First-principles data

CoNb4Ta4 (I4/mmm, No. 139)
functional: TM
remark: doubtful: it includes the strain energy of another functional's geometry
heat of formation: 0.01 eV atom⁻¹

(100) RuSiY surface (P4/nmm, No. 129), 10.4 Å slab
functional: DFT (PBEsol)
density of electronic states g(E) within roughly 0.2 eV on either side of the Fermi level: 0.851 states/eV per atom

(001) NiO5Ti2 surface (Cmcm, No. 63), 9.8 Å slab
functional: HSE06 hybrid DFT
IP: 6.52 eV

B2 NiAl (Pm-3m)
functional: PBEsol+DMFT
max. long-lived d moment (PM state): 0.049 μB
largest instantaneous d-shell magnetic moment: 0.930 μB

(100) PtSi2Zr2 surface (Immm, No. 71), 7.6 Å slab
functional: r2SCAN meta-GGA
average nearest-neighbor distance: 2.548 Å
slab thickness d between the centres of the outermost atoms: 5.697 Å
minimum distance between any two atoms: 2.352 Å

(001) CaGa2Pt surface (Cmcm, No. 63), 3.5 Å slab
functional: HSE06 hybrid DFT
calculated energy gap: 0.00 eV

CaPPt (P-6m2, No. 187)
functional: WC
density of electronic states g(E) within roughly 0.4 eV on either side of the Fermi level: 0.418 states/eV per atom

(010) AlCdCuS3 surface (Cm, No. 8), 5.7 Å slab
functional: vdW-DF2
IP: 5.32 eV